amorphous SiO2 with 4.1 OH per nm², reaction O-[C6H15Si]* + MoO2Cl2 → O-MoOCl2(O[C6H15Si])* at a full inhibitor layer of butyl(dimethylamino)dimethylsilane (bound by SiMe2(nBu)(NMe2) + H* → SiC6H15* + C2H7N; 2.1 per nm²), less one molecule per cell,, 1.45 nm² cell, gas at 10 Pa
functional: transition-state theory on ωB97M-V//r2SCAN+rVV10
remark: not checked against measurements; an unconfirmed saddle; one patch of a glass that a learned potential made; the product can fall back, so it assumes a further step that takes 1 s; the slab has a lower form; with estimated vibrations
log10 of the site-normalised net rate (s⁻¹) at 250 °C, parallel reactions not considered: -9.8
log10 of the site-normalised net rate (s⁻¹) at 400 °C, parallel reactions not considered: -10.5
log10 of the site-normalised net rate (s⁻¹) at 550 °C, parallel reactions not considered: -11.1